DFT results

crystal, symmetry, functional, result
CoOF, #31, r²SCANh, volume 10.3 Å³ per atom
GeTe2, #33, HSEsol, formation energy 0.00 eV per atom
LaEuNi4P4, #123, DFT-r2SCAN, volume 15.3 Å³ per atom
Li4Au3, I-43d, DFT-PBE, density 8.79 g/cm³; cohesive energy 2.66 eV/atom; states at Fermi level 0.27 per eV per atom
Li2Mn(OH)6, #1, r²SCAN+rVV10, formation energy -1.52 eV per atom
Gd3AuO6, #2, DFT-PBE, largest atomic moment 6.79 μB; magnetisation 0.00 T; lead of parallel spins over the best other order -5 meV per magnetic atom
RbTlSn2Se6, #1, DFT-HSE06, computed least direct gap 1.88 eV
ordered CdSn0.5Ge0.5As2, #82, r²SCAN+rVV10, computed band gap 0.07 eV
Pb3ZrTi2O9, #25, DFT-r2SCAN, computed band gap 2.46 eV
ScOI, #12, r²SCAN+rVV10, formation energy -2.84 eV per atom
Cu2ZnGeS4, #111, DFT-r2SCAN, magnetic moment 0.00 μB per atom
BaGa2As2, P21/c, DFT-HSE06, computed least direct gap 1.85 eV